Simulation summary

formula & system & theory & length of the developing aluminum–bromine bond [Å] & Mayer bond order of the incipient Al···Br bond \\
\hline
first-order saddle point on the gas-phase ligand-exchange pathway from SiH2Br2 + AlH3 to SiH3Br + AlH2Br & reaction path with spin multiplicity 1 & ωB97X-D3(BJ) & 2.38 & 0.71 \\